Simulation summary

| formula | symmetry | theory | remark | energy of mixing from VNbO4 and VTaO4 in the Pmn21 structure [meV/atom] |
|---|---|---|---|---|
| monoclinic V2TaNbO8 | No. 6 | r2SCAN+rVV10 | doubtful: it includes the strain energy of another functional's geometry | -5.695 |